DFT results

| crystal | case | functional | remark | net spin within the atom's Voronoi cell [electrons] |
|---|---|---|---|---|
| beta-Si₃N₄ | N_Si, charge -2, spin 1/2, about C1 symmetry, nucleus: Si with 4 N at 1.72 to 1.78 Å, 2.6 Å from the atom with the most spin | DD-PBE0 on HSE06 geometries | - | 0.009 |
| Si | Te_Si, charge +1, spin 1/2, about Td symmetry, nucleus: Si with 4 Si at 2.36 Å, 5.91 Å from the atom with the most spin, mean of 12 alike | PBEsol on HSE06 geometries | probably depends on the cell's size; sensitive to the k-mesh | 0.003 |